Calculated properties

[optB88-vdW on rev-vdW-DF2 geometries] bare MgO(100) surface, ordered monolayer of the amine C8H19N (R-NH2 → RNH2*, R = octyl), molecules packed at 3.79 per nm², 1 to a cell (remark: this kind of calculation missed its lab check; such changes were mostly too negative): change in work function on coating (the step in the vacuum level, with no band bending) = -1.38 eV
[r²SCAN+rVV10] single In atom adsorbed at an A-type, square-microfaceted step of Al(111): energy at the step's foot relative to the terrace = -0.590 eV
[rev-vdW-DF2] clean Ag(111), ordered monolayer of the phosphonic acid C11H26NO3P (R-PO(OH)2 → RPO3H* + ½ H2, R = 11-aminoundecyl), molecules packed at 4.63 per nm², 1 to a cell: number of gauche bonds in the tails = 0 per cell, mean number of bonds to the surface = 3 per molecule, mean bond length from the molecule's O to the surface's Ag = 2.40 Å
[r2SCAN] C at the Σ5 (310)[001] symmetric tilt grain boundary in bcc W, 1.26 solute atoms per nm² (remark: this method missed its lab check): segregation energy from its most stable site in bulk W (negative if bound) (most stable site) = -2.88 eV
[RPBE on rescaled rev-vdW-DF2 geometries] substitutional Ir at the Co site 0.1 Å below the Co/Si-terminated CoSi(100) surface (remark: the same calculation in rev-vdW-DF2 missed its lab check on pure metals): segregation energy (from the like site 4.3 Å deep, negative if this site is favored) = -0.60 eV
[r²SCAN on PBEsol geometries] a-Ti60Al15N25, rapidly cooled from the liquid state (remark: a learned potential made the glass): rough share of the projected density of states at the Fermi level (on Ti) = 96 %, rough share of the projected density of states at the Fermi level (on Al) = 1 %, rough share of the projected density of states at the Fermi level (on N) = 3 %
[PBEsol] BAs (F-43m), triaxial tension, σ1 = σ2 = σ3: hydrostatic tensile stress (at 0.8% mean linear strain) = 3.19 GPa, hydrostatic tensile stress (at 2% mean linear strain) = 7.38 GPa, hydrostatic tensile stress (at 4% mean linear strain) = 13.0 GPa, hydrostatic tensile stress (at 6% mean linear strain) = 17.0 GPa, hydrostatic tensile stress (at 8% mean linear strain) = 20.0 GPa, hydrostatic tensile stress (at 10% mean linear strain) = 21.9 GPa
[r²SCAN+rVV10] (101)-oriented alpha-cristobalite SiO2 with a silanol number of 4.9 OH/nm2 (all single silanols), reaction Ga-O-H* + InMe3 → Ga-O-InMe2* + CH4 (next cycle's ligand exchange; following O-H* + GaMe3 → O-GaMe2* + CH4 and then O-GaMe2* + H2O → O-GaMe(OH)* + CH4 and then O-GaMe(OH)* + H2O → O-Ga(OH)2* + CH4; the grafted Ga is bonded to one O and one OH of the surface), in-plane supercell area of 1.63 nm² (remark: the reference surface relaxed to a lower form; the starting fragment isn't quite the equation's): H-C distance at the transition state (a bond that the reaction forms) = 1.48 Å, In-O distance at the transition state (a bond that the reaction forms) = 2.30 Å, O-H distance at the transition state (a bond that the reaction breaks) = 1.18 Å, In-C distance at the transition state (a bond that the reaction breaks) = 2.37 Å, lower bound on the transition state's imaginary frequency = 896 cm-1
[r²SCAN+rVV10] substrate-free HfO2 film 6 cation layers thick, cut parallel to the (001) plane of the tetragonal P42/nmc crystal, 2 adsorbed HCl per face per 25 Å² surface unit cell, indices based on a 3.6 × 3.6 × 5.2 Å unit cell (remark: not checked against measurements; the bare film is only metastable): energy change from the bare film (per HCl taken up, negative if favorable) = -1.527 eV
[CCSD(T)//ωB97X-D3(BJ)] allyl-radical-loss fragmentation channel of gaseous Ru(allyl)I(CO) under electron impact, yielding RuI(CO)⁺ and 2 e⁻ (remark: not checked against measurements; some of this molecule's thresholds have a large triples correction): thermochemical threshold energy at 0 K = 11.63 eV
[rev-vdW-DF2] Ir(MeCp)(chd) adsorbed on Ir(211) precovered with 5.5 H per nm², 1.82 nm² cell, chd: 1,3-cyclohexadiene (remark: this method missed its lab check on clean surfaces; an adsorbate's ring lies on the surface, and has nearly left its metal): adsorption energy (negative if bound) = -3.56 eV
[RPBE//rev-vdW-DF2] SiH2Cl2(ads) → SiH2Cl(ads) + Cl(ads) on NbSi2(10-12) (Si termination, Nb precoverage 16.9 nm⁻²), in-plane cell area 1.53 nm² (remark: the surface itself rearranges; an adsorbed state may be short-lived; it may split as it lands; the layer has a lower arrangement that the search missed; the layer is metastable; further bonds break past the saddle): activation barrier from the adsorbed reactant = 0.01 eV
[HISS] cassiterite (SnO2), C atom occupying an O lattice site (CO), net magnetization 0 μB (q = 0), 1 μB (q = -1) (remark: one charge is never the lowest (negative U); a lower electronic state was found; such values missed their lab check): emission width at 0 K (hole capture at charge -1) = 0.50 eV
[PBEsol] ZrO2, polar orthorhombic phase (Pca21), εxx = εyy = 0% referred to the polar phase's (011) plane, this phase's own lowest-energy orientation (remark: not checked against measurements): energy relative to the polar Pca21 film = 0.0 meV per formula unit
[transition-state theory on RPBE] individual Y atom on the (0001) surface of Co (remark: the same calculation in r2SCAN+rVV10 missed its lab check on barriers; only a scale, as the barrier is under 3 kT): rate per path of hopping in the easiest direction (25 °C) = 7.6e+10 s⁻¹, rate per path of hopping in the easiest direction (100 °C) = 1.4e+11 s⁻¹, rate per path of hopping in the easiest direction (250 °C) = 2.6e+11 s⁻¹, rate per path of hopping in the easiest direction (400 °C) = 3.8e+11 s⁻¹
[HSE06] bixbyite Sc2O3, Mg atom occupying a Sc lattice site (MgSc), Sc site in a shell of 6 O, mean radius 2.12 Å, charge states 0 and -1 with net moments of 1 μB and 0 μB respectively, the -1 state being metastable (remark: the same atoms are lower as another defect; such energies were too low in their lab check): vertical emission energy if radiative (electron capture at charge 0) = 3.56 eV, vertical photoionization energy (hole release from charge 0) = 2.15 eV
[r2SCAN] a-InGaZnO (In:Ga:Zn = 1:2:1), O atom (bonded to 2 In and 2 Zn; 2.77 Å from the defect) at interstitial H (charge +1; as a hydroxyl; nearest metals Ga at 2.4 Å, Ga at 2.5 Å, In at 2.6 Å, Ga at 2.7 Å and In at 3.0 Å) (remark: such values missed their lab check; a learned potential made the glass): quadrupole coupling C_Q of ¹⁷O = -2.16 MHz, field-gradient asymmetry η = 0.41
[r2SCAN] H diffusion along the coincidence interface of Ru(0001) with N-terminated wurtzite AlN(000-1), 4:3 lattice match, 30° rotation, strains of 0.5% and 0.5% in AlN (remark: this method missed its lab check; an idealized interface): migration barrier of the interstitial H (along [2-1-10]) = 0.54 eV, migration barrier of the interstitial H (along [01-10]) = 0.54 eV
[r2SCAN] amorphous HfO2 with one added Ga atom, EF − E_VBM = Eg/2 (remark: not checked against measurements; a learned potential made the glass): most stable charge state = 3 e
[r2SCAN] TaN (P-6m2), vacancy-mediated Os diffusion, substituting for Ta, as a complex with a vacant Ta site (remark: not checked against measurements): solute-vacancy binding energy (positive if they attract) = 1.75 eV
[rev-vdW-DF2] amorphous InGaZnO4 with 6.9 OH/nm², band of the torsion of OH bonded to Ga (one mode per cell) at the reacting site after the step O-HfCl3* + H2O → O-HfCl2(OH)* + HCl (earlier: HfCl4 binds at O-H and loses Cl as HCl), in-plane cell area of 1.2 nm² (remark: not checked against measurements; one small patch, and a learned potential made the glass; other bonds also changed, which the equation doesn't show; the product may have lower forms): infrared intensity (per cell, field normal to the surface) = 20 km/mol
[r2SCAN] bixbyite In2O3, Hf–F defect pair (Hf_In–F_i), charge state 0, at the In site coordinated by 6 O at 2.13–2.23 Å (remark: such values missed their lab check): initial-state O 1s binding-energy shift from the perfect crystal (one atom 3.2 Å from the defect's centre, the higher in value of 2 sorts there) = 0.01 eV, initial-state O 1s binding-energy shift from the perfect crystal (one atom 3.4 Å from the defect's centre, the lower in value of 2 sorts there) = -0.44 eV, initial-state O 1s binding-energy shift from the perfect crystal (one atom 3.4 Å from the defect's centre, the higher in value of 2 sorts there) = -0.07 eV, initial-state O 1s binding-energy shift from the perfect crystal (mean over 2 atoms 3.6 Å from the defect's centre) = 0.09 eV, initial-state O 1s binding-energy shift from the perfect crystal (one atom 5.8 Å from the defect's centre) = -0.14 eV
[r²SCAN+rVV10//rev-vdW-DF2] the reaction CH3NCH2* → CH3NCH* + H* on Al/Ru-terminated RuAl(110) (remark: not checked against measurements; the slab's lower magnetic state isn't used): reaction energy (each species adsorbed separately) = -0.67 eV
[HSE06] CuAu-ordered GaAlAs2 (P-4m2), Re on Ga's site, an ordered alloy: distance from the Re atom to its nearest neighbour, As (charge -1) = 2.40 Å, displacement of the Re atom from the lattice site (charge -1) = 0.02 Å